{"compound": "CoPtCu intermetallic", "space_group": "No. 12", "method": "DFT (PBEsol)", "DOS near EF (about ±0.4 eV) [states/eV per atom]": 1.059, "spin polarisation near the Fermi level [%]": -61.50, "largest single-site spin moment (m_max) [μ_B]": 1.728}
{"compound": "HfPd intermetallic", "space_group": "No. 129", "method": "MN12-SX", "remark": "doubtful: the average over energy may be far from the value at the Fermi level itself, and can even change the other way", "DOS near EF (about ±0.4 eV) [states/eV per atom]": 0.614}
{"compound": "Ag₅Sn intermetallic", "space_group": "No. 65", "method": "rMS-RPBEl", "DOS near EF (about ±0.4 eV) [states/eV per atom]": 0.294}
{"compound": "Pd₂In₃ intermetallic", "space_group": "No. 164", "method": "EV93", "DOS near EF (about ±0.4 eV) [states/eV per atom]": 0.281}
{"compound": "WC-type MoN", "method": "hybrid DFT (HSE06)", "DOS near EF (about ±0.4 eV) [states/eV per atom]": 0.446}
{"compound": "tantalum niobium sulfide TaNbS₄", "space_group": "No. 160", "system": "(2+2) SL", "method": "HSE06+D3(BJ)", "DOS near EF (about ±0.4 eV) [states/eV per atom]": 0.428}
{"compound": "MoPdCoNiGe2", "space_group": "P4mm", "system": "1 + 1 superlattice", "method": "DFT (r2SCAN)", "remark": "doubtful: the average over energy may be far from the value at the Fermi level itself, and can even change the other way", "DOS near EF (about ±0.4 eV) [states/eV per atom]": 0.786}
{"compound": "barium ruthenium niobium oxide Ba₂RuNbO₆", "space_group": "No. 225", "method": "DFT (PBEsol)", "DOS near EF (about ±0.4 eV) [states/eV per atom]": 0.336, "spin polarisation near the Fermi level [%]": -41.48, "largest single-site spin moment (m_max) [μ_B]": 0.739}
{"compound": "YPt₂Ga₂ intermetallic", "space_group": "No. 129", "method": "PBEsol+SOC", "DOS near EF (about ±0.4 eV) [states/eV per atom]": 0.503}
{"compound": "AgAu", "space_group": "Pm-3m", "system": "1 + 1 superlattice", "method": "hybrid DFT (HSE06)", "DOS near EF (about ±0.4 eV) [states/eV per atom]": 0.234}
{"compound": "AlB2-type TiB2", "space_group": "P6/mmm", "method": "HLE17", "DOS near EF (about ±0.4 eV) [states/eV per atom]": 0.169}
{"compound": "WRu3Al2", "space_group": "Cmmm", "method": "LAK", "DOS near EF (about ±0.4 eV) [states/eV per atom]": 0.213}
{"compound": "lanthanum iron germanide LaFeGe", "space_group": "No. 129", "method": "r²SCAN+rVV10", "DOS near EF (about ±0.4 eV) [states/eV per atom]": 0.824}
{"compound": "Ta₅Mn intermetallic", "space_group": "No. 65", "method": "DFT (LDA)", "DOS near EF (about ±0.4 eV) [states/eV per atom]": 1.011}
{"compound": "CaCuAuSn₂ intermetallic", "space_group": "No. 13", "system": "(2+2) SL", "method": "hybrid DFT (HSE06)", "DOS near EF (about ±0.4 eV) [states/eV per atom]": 0.318}
{"compound": "IrCo₂Ni₂ intermetallic", "space_group": "No. 85", "system": "(2+2) SL", "method": "DFT (PBEsol)", "DOS near EF (about ±0.4 eV) [states/eV per atom]": 1.500, "spin polarisation near the Fermi level [%]": -10.81, "largest single-site spin moment (m_max) [μ_B]": 1.357}